DFT results

Crystal; Symmetry; System; Method; Remark; Result
Ru (0001), bare; -; full inhibitor layer of butanethiol (bound by BuSH → C4H9S* + ½ H2), 1.57 nm² supercell, coverage of 5.7 molecules/nm²; r2SCAN+rVV10; -; electron work function 2.86 eV
pseudomorphic Al on Ir(110); -; 3 monolayers; r2SCAN+rVV10; -; "WF 4.25 eV; shortest bond from the contact layer to a substrate Ir atom 2.57 Å; first-layer Bader charge per atom 1.88 e; size of the outermost atomic layer's Hirshfeld spin moment, per atom 0.00 μ_B"
surface-bound NH3 on the mixed Hf/N-terminated (100) plane of HfN; -; supercell area of 1.03 nm²; rev-vdW-DF2; the program warned about an electronic state; "work function Φ at 1.0 nm⁻² 2.56 eV; mean Bader partial charge summed over each adsorbate, at 1.0 adsorbates per square nanometer -0.03 e; work function Φ at 1.9 nm⁻² 2.42 eV; mean Bader partial charge summed over each adsorbate, at 1.9 adsorbates per square nanometer -0.05 e; work function Φ at 2.9 nm⁻² 2.46 eV; mean Bader partial charge summed over each adsorbate, at 2.9 adsorbates per square nanometer -0.09 e"
coherent epitaxial Zn film on W(100); -; 3 monolayers; r2SCAN+rVV10; the slab's magnetism may be an artefact; "WF 3.80 eV; shortest bond from the contact layer to a substrate W atom 2.69 Å; first-layer Bader charge per atom -0.07 e; size of the outermost atomic layer's Hirshfeld spin moment, per atom 0.00 μ_B"
an adlayer of atomic Cl on Co(0001); -; 0.85 nm² cell; rev-vdW-DF2; -; "work function Φ at 5.9 nm⁻² 5.27 eV; mean Bader partial charge summed over each adsorbate, at 5.9 adsorbates per square nanometer -0.49 e; work function Φ at 7.1 nm⁻² 5.33 eV; mean Bader partial charge summed over each adsorbate, at 7.1 adsorbates per square nanometer -0.48 e; work function Φ at 8.2 nm⁻² 5.41 eV; mean Bader partial charge summed over each adsorbate, at 8.2 adsorbates per square nanometer -0.47 e"
clean RuAl(110); -; 1.00 nm² supercell; r2SCAN+rVV10; r2SCAN+rVV10's magnetism here may be an artefact; WF 4.83 eV
NH adlayer on Si-terminated NbSi2(10-12); -; supercell area of 1.53 nm²; rev-vdW-DF2; the surface itself rearranges; "work function Φ at 7.8 nm⁻² 3.39 eV; mean Bader partial charge summed over each adsorbate, at 7.8 adsorbates per square nanometer -1.39 e; work function Φ at 9.8 nm⁻² 3.36 eV; mean Bader partial charge summed over each adsorbate, at 9.8 adsorbates per square nanometer -1.40 e; work function Φ at 13.7 nm⁻² 3.67 eV; mean Bader partial charge summed over each adsorbate, at 13.7 adsorbates per square nanometer -1.42 e"
initially bare Al(111), after adsorbing 10.9 N per nm²; -; 0.83 nm² cell; r2SCAN+rVV10; "a rebuilt layer, which a real surface needn't reach; this method missed its lab check on level shifts"; "WF 3.96 eV; work function change relative to the unmodified surface -0.23 eV"
H-adsorbed Cu(100) (θ = 1.0 H/nm², initially adsorbate-free surface); -; 1.01 nm² supercell; rev-vdW-DF2//r2SCAN+rVV10; r2SCAN+rVV10 missed its lab check on level shifts; "WF 4.76 eV; work function change relative to the unmodified surface 0.00 eV"
C6H6 on Mo(321); -; supercell area of 1.67 nm²; rev-vdW-DF2; -; "work function Φ at 0.6 nm⁻² 4.10 eV; mean Bader partial charge summed over each adsorbate, at 0.6 adsorbates per square nanometer -1.07 e; work function Φ at 1.2 nm⁻² 3.82 eV; mean Bader partial charge summed over each adsorbate, at 1.2 adsorbates per square nanometer -1.11 e; work function Φ at 1.8 nm⁻² 3.59 eV; mean Bader partial charge summed over each adsorbate, at 1.8 adsorbates per square nanometer -1.15 e"
coherent epitaxial Zr film on Ti(0001); -; coverage of 1 monolayer; r2SCAN+rVV10; the slab's magnetism may be an artefact; "WF 4.42 eV; shortest bond from the contact layer to a substrate Ti atom 3.06 Å; size of the outermost atomic layer's Hirshfeld spin moment, per atom 0.69 μ_B; d-band centre of the outermost atomic layer, referenced to the Fermi energy 1.56 eV"
surface-bound CH3C on the mixed Co/Si-terminated (110) plane of CoSi2; -; supercell area of 1.21 nm²; rev-vdW-DF2; "the surface itself rearranges; lies above a mixture of thinner and denser layers in rev-vdW-DF2"; "work function Φ at 9.1 nm⁻² 3.77 eV; mean Bader partial charge summed over each adsorbate, at 9.1 adsorbates per square nanometer -1.58 e"
Al3Sc; Pm-3m; isolated [110] nanowire with a diameter of 1.55 nm, made, wire stoichiometry Al48Sc16, 64 atoms in the 1D unit cell; RPBE on rescaled r2SCAN geometries; this method missed its lab check on elements' work functions; work function Φ 3.84 eV
pseudomorphic Ti overlayer on clean TiC(100); -; coverage of 1 monolayer; r2SCAN+rVV10; -; "WF 4.09 eV; shortest bond from the contact layer to a substrate C atom 2.04 Å; first-layer Bader charge per atom 0.46 e; size of the outermost atomic layer's Hirshfeld spin moment, per atom 1.48 μ_B; d-band centre of the outermost atomic layer, referenced to the Fermi energy 1.36 eV"
adlayer of NiCp on Ni-terminated δ-Ni2Si(100) (axes b < a < c); -; supercell area of 1.05 nm²; rev-vdW-DF2; lies above a mixture of thinner and denser layers in rev-vdW-DF2; "work function Φ at 2.9 nm⁻² 4.08 eV; mean Bader partial charge summed over each adsorbate, at 2.9 adsorbates per square nanometer -0.33 e"
an adlayer of CH3C on N-terminated ε-TaN(10-11); -; 1.12 nm² cell; rev-vdW-DF2; "the surface itself rearranges; at best metastable in rev-vdW-DF2; lies above a mixture of thinner and denser layers in rev-vdW-DF2"; "work function Φ at 8.9 nm⁻² 3.21 eV; mean Bader partial charge summed over each adsorbate, at 8.9 adsorbates per square nanometer -0.41 e"